Computed values

SCAN gives trigonal In3GaN4 (space group P3m1) a calculated band gap of 0.21 eV.

vdW-DF-C09 predicts that murashkoite (iron(III) phosphide) (+1% biaxial strain in the (010) plane) has a calculated band gap of 0.00 eV.

WC predicts that a 2D sheet of ScSbSeTe2 has a calculated band gap of 0.78 eV.

PBE0 predicts that orthorhombic KScSn2O6 (space group Amm2) (at 8 GPa) has a calculated band gap of 4.41 eV.

GW (G0W0@PBE) gives trigonal HfSiC2 (space group P3m1) a calculated band gap of 1.57 eV.

PBE0 gives trigonal SnSi5C6 (space group P3m1) a calculated band gap of 2.34 eV.

HSE06@PBE gives trigonal GaAlN2 (space group P3m1) a calculated band gap of 4.10 eV.

LDA (VWN) gives orthorhombic Mg3ZnO4 (space group Pmm2) a calculated band gap of 1.85 eV.